Task: estimate the ωB97M-V//ωB97X-D3(BJ) result for removal of one neutral hydrogen atom from GaHCl₂⁺ in vacuum to leave GaCl₂⁺ (remark: not checked against measurements).
Answer: ΔE of dissociation at 0 K 0.48 eV

Task: estimate the r2SCAN ΔSCF on r2SCAN+rVV10 geometries result for a C atom (bonded to 2 H, N and C; one of 2 alike) of gaseous ethylenediamine (molecule in vacuo).
Answer: C 1s ionization potential (IP, relative to vacuum, aligned to one experimental line) 291.30 eV, ΔEB(C 1s) relative to C bound to 4 H in CH₄(g) 0.46 eV, initial-state part of BE(C 1s) − BE(1s of C bonded to 4 H in CH₄ gas) 1.04 eV and C 1s core-level shift minus its initial-state part, relative to C bonded to 4 H in gas-phase CH₄ -0.58 eV